Task: estimate the r2SCAN result for ZrNbGa in I4/mmm, no. 139 (+3% uniaxial strain along [110]).
Answer: average DOS within approximately ±0.2 eV of the Fermi level 0.840 states/eV per atom, E_strain 12.22 meV atom⁻¹ and applied uniaxial stress (σ > 0 for tension) 7.034 GPa

Q: What does PBEsol give for Sc2FeAl4Sn2 in I4/mmm, no. 139?
A: The average DOS within approximately ±0.2 eV of the Fermi level is 0.336 states/eV per atom, the Hill-averaged shear modulus GH is 41.45 GPa, the aggregate Young's modulus Y (VRH) is 107.8 GPa, the second-order elastic constant C11 is 175.7 GPa, the second-order elastic constant C12 is 48.14 GPa and the second-order elastic constant C13 is 45.71 GPa.